First-principles data

[r2SCAN meta-GGA] Mg2TaN3 in C2/m: formation energy per atom = -1.32 eV/atom
[r2SCAN meta-GGA] Y0.75Sc0.25Ni4As2 in P42/mnm, random alloy: formation energy per atom = -0.64 eV/atom
[r2SCAN meta-GGA] BAs0.923N0.077 in F-43m, random alloy: formation energy per atom = -0.07 eV/atom
[r2SCAN+rVV10] Cd0.629Ge0.371Te in #216, disordered solid solution (remark: The cell didn't keep the structure that is given, since its atoms moved up to 1.2 Å from their sites and it was strained by 14%, so its values are those of a distorted form): formation energy per atom = -0.23 eV/atom
[r2SCAN meta-GGA] Co1.5Ru0.5MnSn in #225, disordered solid solution: formation energy per atom = -0.13 eV/atom
[r2SCAN+U] spinel Cr2CoO4: formation energy per atom = -2.13 eV/atom [expt.: formation enthalpy = -1432.2 kJ/mol (spinel, 298 K)]
[r2SCAN+rVV10] bismuth indium sulfide (BiInS2) in #15: formation energy per atom = -0.54 eV/atom
[r2SCAN+rVV10] Ge0.743Pb0.257Te in #160, disordered solid solution: formation energy per atom = -0.13 eV/atom
[r2SCAN meta-GGA] bismuth tungsten oxide (Bi2W2O9) in #60: formation energy per atom = -1.99 eV/atom
[r2SCAN+rVV10] rubidium cerium bromide (Rb2CeBr8) in #12: formation energy per atom = -1.50 eV/atom
[r2SCAN+rVV10] chromium selenide (CrSe2) in #194: formation energy per atom = -0.55 eV/atom
[r2SCAN+U] CaFe0.25Mg0.75Si2O6 in #15, disordered solid solution: formation energy per atom = -3.19 eV/atom
[r2SCAN+rVV10] ordered Cd0.75Zn0.25Te in #121: formation energy per atom = -0.52 eV/atom
[r2SCAN+rVV10] rubidium indium tantalum bromide (RbIn2TaBr8) in #10: formation energy per atom = -1.08 eV/atom
[r2SCAN+rVV10] LiY(BH4)4 in P-42m: formation energy per atom = -0.33 eV/atom
[r2SCAN meta-GGA] La7GdO12 in I212121: formation energy per atom = -3.68 eV/atom
[r2SCAN meta-GGA] Hf2ON2 in #139: formation energy per atom = -2.42 eV/atom
[r2SCAN meta-GGA] In0.25Dy0.75TaO4 in #13, disordered solid solution: formation energy per atom = -3.33 eV/atom
[r2SCAN meta-GGA] Chevrel phase Mo6HoSe8: formation energy per atom = -0.83 eV/atom
[r2SCAN meta-GGA] Cu3VPO8 in P-1, random alloy: formation energy per atom = -1.68 eV/atom
[r2SCAN+rVV10] BN0.946P0.054 in #194, disordered solid solution (remark: The cell didn't keep the structure that is given, since its atoms moved up to 1.3 Å from their sites, the atoms of one kind of site moved 0.44 Å together and it was strained by 11%, so its values are those of a distorted form; The semilocal gap was 0.07 eV narrower at other k-points than at the end members' valleys, so the gap is too wide by about that): formation energy per atom = -1.27 eV/atom
[r2SCAN meta-GGA] CaLuAlO4 in #62, disordered solid solution: formation energy per atom = -3.40 eV/atom
[r2SCAN+rVV10] ScSeBr in #59: formation energy per atom = -1.96 eV/atom
[r2SCAN+rVV10] intermetallic Sr3Rh in #63: formation energy per atom = -0.15 eV/atom